{"formula": "a-InGaZnO₄ cooled at a rate of 270 × 10¹² K/s", "case": "O atom (bonded to 2 In and 1 Ga; 2.98 Å from the defect) at interstitial H (charge -1; as H on metal; nearest metals Zn at 1.6 Å, In at 1.8 Å, Zn at 3.0 Å, Ga at 3.2 Å and In at 3.3 Å)", "xc": "LAK on r²SCAN geometries", "remark": "such values missed their lab check; a learned potential made the glass; usually not the lowest form at this charge; includes a lasting rearrangement of the glass", "quadrupole coupling C_Q of ¹⁷O [MHz]": 4.48}